{"formula": "isolated W adatom on W-doped Mo(110) (25% substitution in the first layer)", "xc": "r2SCAN+rVV10", "remark": "this method missed its lab check on metal adatoms; the added element's arrangement is assumed", "adatom adsorption energy E_ads (gas-phase atom as zero, negative if bound) [eV]": -6.581}
{"formula": "isolated Cu adatom on Cu(100) with 0.25 ML of Pt substituted into the surface layer", "xc": "RPBE", "remark": "the same calculation in r2SCAN+rVV10 missed its lab check on metal adatoms; the added element's arrangement is assumed", "adatom adsorption energy E_ads (gas-phase atom as zero, negative if bound) [eV]": -2.593}
{"formula": "Ru/Cu(2 ML)/Ir(111) (single adatom, pseudomorphic film)", "xc": "PBEsol", "remark": "the same calculation in r2SCAN+rVV10 missed its lab check on metal adatoms; the adatom is metastable, as it's lower once it enters or rearranges the surface; it's partly embedded in the top layer; the added element's arrangement is assumed", "adatom adsorption energy E_ads (gas-phase atom as zero, negative if bound) [eV]": -4.540}
{"formula": "a single Ru adatom on two layers of pseudomorphic Rh on Ru(0001)", "xc": "PBEsol", "remark": "the same calculation in r2SCAN+rVV10 missed its lab check on metal adatoms; functionals disagree on its spin; the added element's arrangement is assumed", "adatom adsorption energy E_ads (gas-phase atom as zero, negative if bound) [eV]": -5.822}
{"formula": "isolated W adatom on W(110) with 0.25 ML of Ti substituted into the surface layer", "xc": "PBEsol", "remark": "the same calculation in r2SCAN+rVV10 missed its lab check on metal adatoms; the added element's arrangement is assumed", "adatom adsorption energy E_ads (gas-phase atom as zero, negative if bound) [eV]": -7.643}
{"formula": "lone Rh adatom on Rh(111) strained biaxially by +1.5%", "xc": "r2SCAN+rVV10", "remark": "this method missed its lab check on metal adatoms; functionals disagree on its spin; the slab's magnetism may be an artefact", "adatom adsorption energy E_ads (gas-phase atom as zero, negative if bound) [eV]": -4.241}
{"formula": "Mo monomer on a monolayer of Ru strained pseudomorphically to Ta(110)", "xc": "RPBE", "remark": "the same calculation in r2SCAN+rVV10 missed its lab check on metal adatoms; the adatom is metastable, as it's lower once it enters or rearranges the surface; the clean slab's structure differs between functionals; the added element's arrangement is assumed", "adatom adsorption energy E_ads (gas-phase atom as zero, negative if bound) [eV]": -4.961}
{"formula": "single Cu adatom on a (1×1) Cu monolayer on Co(0001)", "xc": "RPBE", "remark": "the same calculation in r2SCAN+rVV10 missed its lab check on metal adatoms; the added element's arrangement is assumed", "adatom adsorption energy E_ads (gas-phase atom as zero, negative if bound) [eV]": -2.407}